compound	symmetry	system	theory	remark	result
ZnAl2GeN4	I-42m	-	a model fitted to full electron-phonon transport (PBEsol, on bands fitted to HSE06's)	-	best power factor with electrons, as a mean over directions, by a model fitted to full matrix elements 17 μW/(cm K²)
Ti3Si	P42/n	(130) surface	PBEsol	-	work function 3.94 eV
Ge5Rh3Sc2	#15	-	PBEsol	-	rise of the highest Raman-active line for 1% of linear compression 18.0 cm⁻¹
stannite Cu2SiTe4Zn (001) surface	-	-	r2SCAN+rVV10	may be polar	surface energy 1.07 J/m2
Ca2Li4MgN6Si2	#12	temperature: 300, mass of: Li, mass: 1.0	Boltzmann equation in r2SCAN, with Li's mass set to 1	-	mean lattice thermal conductivity at 300 K by the Boltzmann equation in r2SCAN, with one element's mass changed 11.93 W/(m K); lattice thermal conductivity in its best direction at 300 K by the Boltzmann equation in r2SCAN, with one element's mass changed 16.35 W/(m K); lattice thermal conductivity in its worst direction at 300 K by the Boltzmann equation in r2SCAN, with one element's mass changed 9.03 W/(m K); ratio of the best direction's lattice thermal conductivity to the worst's at 300 K by the Boltzmann equation in r2SCAN, with one element's mass changed 1.81; mean lattice thermal conductivity with one isotope of each element at 300 K by the Boltzmann equation in r2SCAN, with one element's mass changed 12.20 W/(m K); mean width of the phonons, as a share of their frequency, at 300 K by the Boltzmann equation in r2SCAN, with one element's mass changed 1.50 %
corundum-type O3Rh2	-	temperature: 300	HSE06	-	lattice thermal conductivity in its best direction at 300 K by the Boltzmann equation in HSE06 86.10 W/(m K); mean lattice thermal conductivity with one isotope of each element at 300 K by the Boltzmann equation in HSE06 82.78 W/(m K); share of the heat-carrying phonons' scattering that is by four-phonon collisions at 300 K by the Boltzmann equation in HSE06 1.6 %; free path beyond which half of the heat is carried at 300 K by the Boltzmann equation in HSE06 210.2 nm; lattice thermal conductivity along a at 300 K by the Boltzmann equation in HSE06 81.02 W/(m K); lattice thermal conductivity along b at 300 K by the Boltzmann equation in HSE06 81.02 W/(m K)
Mg3MoO6	R-3	-	r2SCAN with the gap of HSE06, with independent particles	-	highest principal long-wave refractive index 2.13; energy of the single oscillator that stands for its dispersion 6.6 eV
quadruple perovskite Cu3O12Sn4Sr	-	element: Cu	PBEsol+U+V (U and V by linear response)	-	largest moment of an atom by PBEsol+U+V 0.71 μB
AlIn3P4	#215	-	a model fitted to full electron-phonon transport (PBEsol, on bands fitted to HSE06's, with spin-orbit coupling)	-	best power factor with holes, as a mean over directions, by a model fitted to full matrix elements 21 μW/(cm K²)
InScSe2	#166	-	r²SCAN	-	magnetic moment 0.00 μB/atom
Ge2N2Sr3	#11	-	r2SCAN, for the best-conducting or the mean polarisation	-	photon energy at which transitions between bands give an ε2 of 1 for the best-conducting or the mean polarisation 1.71 eV; energy of the lowest plasmon for the best-conducting or the mean polarisation 1.32 eV
Al3ErN4O3SiSr	#186	-	r2SCANh	-	volume 12.2 Å³/atom
BrScSe	#59	-	AMSET (on r2SCAN's bands)	-	mobility of electrons in the photodiode 8.6 cm²/(V s); mobility of holes in the photodiode 34.6 cm²/(V s)
Ag2CoCuO4	#10	-	r2SCAN+U+rVV10	-	formation energy -0.71 eV/atom
As2Ni4Sc (210) surface	#136	spin-paired calculation	r²SCAN	-	surface energy 1.59 J/m2
tetragonal PSn	-	-	r2SCAN+rVV10	-	shear modulus 44 GPa; Young's modulus 109 GPa